DFT results

[HSE06 ΔSCF on r2SCAN+rVV10 geometries] (0001)-oriented α-Al2O3 with its surface hydroxylated to 15.3 bridging OH per nm², C atom (bonded to 3 H and C; one of 8 alike) of intact adsorbed Ti(OiPr)4, coverage 0.73 per nm² (remark: its lab check passed, but had no case like this): C 1s core-level binding energy (CLBE, from the surface's pre-adsorption vacuum level, aligned to one measured peak) = 289.43 eV